First-principles data

MoO2I2(ads) on Mo(321) by rev-vdW-DF2 (remark: this method missed its lab check) => E_ads (negative if bound) -7.06 eV, formation energy relative to Mo(s), HI(g), H2O(g) and H2(g) -7.64 eV